First-principles data

## amorphous SiO2 with 4.1 OH per nm², reaction O-H* + O-W(NtBu)2(NMe2)* → (O)2W(NtBu)2* + HNMe2 (later ligand exchange; following O-H* + W(NtBu)2(NMe2)2 → O-W(NtBu)2(NMe2)* + HNMe2; the grafted W is bonded to one O of the surface), 1.45 nm² cell
rev-vdW-DF2//r²SCAN+rVV10 results
remark: r2SCAN+rVV10 missed its lab check on barriers; may be largely strain; one patch of a glass that a learned potential made
activation barrier: 0.61 eV
reverse barrier (from the adsorbed products): 0.60 eV
overall barrier (largest rise from any state to a later one, desorption included): 0.72 eV

## Si(111) capped by a monolayer of H, one on each topmost Si, etch step H2O2(g) → H2O (near the surface, with no covalent bond to it) + O (on its neighbour Si and the site's own Si), with the surface's Si-Si (the named bond) parted (the first reaction of H2O2 near the Si-Si back bond of (*Si)3SiF), 1.15 nm² surface cell
HSE06-D3(BJ)//r²SCAN+rVV10 results
remark: r2SCAN+rVV10 missed its lab check on barriers; another bond may react more easily
activation barrier (from the adsorbed state): 1.01 eV
transition-state energy (relative to the separated reactants): 0.77 eV
reverse barrier: 5.51 eV
overall barrier (largest rise from any state to a later one): 1.01 eV

## O-terminated TiN(111) with 1 ML O on the sites of the next N layer and H on 1/3 of the O atoms, reaction C5H13O3Si* + H* → C5H14O3Si at a full inhibitor layer of trimethoxy(propyl)silane (bound by Si(nPr)(OMe)3 + H* → SiC5H13O2* + CH4O; 1.8 per nm²), 1.62 nm² supercell
optB88-vdW//r²SCAN+rVV10 results
remark: r2SCAN+rVV10 missed its lab check on layers' densities and losses
activation barrier: 1.76 eV
reaction energy (to the adsorbed products): 1.66 eV
reaction energy (to the separated products): 3.60 eV
desorption energy of the gaseous product: 1.94 eV

## β-Si3N4(0001) terminated with 6.0 NH2 and 6.0 NH groups per nm², reaction N-SiH2(NEt2)* + NH3 → N-SiH2(NH2)* + HNEt2 (co-reactant's ligand exchange; following N-H* + SiH2(NEt2)2 → N-SiH2(NEt2)* + HNEt2; the grafted Si is bonded to one NH of the surface), 1.50 nm² surface cell
rev-vdW-DF2//r²SCAN+rVV10 results
remark: r2SCAN+rVV10 missed its lab check on barriers
activation barrier (from the adsorbed state): 1.31 eV
transition-state energy (relative to the separated reactants): 1.06 eV
reverse barrier (from the adsorbed products): 1.26 eV
overall barrier (largest rise from any state to a later one, desorption included): 1.31 eV